Calculated properties

When Sr2Sb2O4BrCl [Pm] (SL with (m, n) = (1, 1)) is calculated with DFT-PBEsol, the mh* (harmonic average over directions) is 1.144 m0.

When CaLiCl3 [R3c] is calculated with DFT (r2SCAN), the mh* (harmonic average over directions) is 1.408 m0.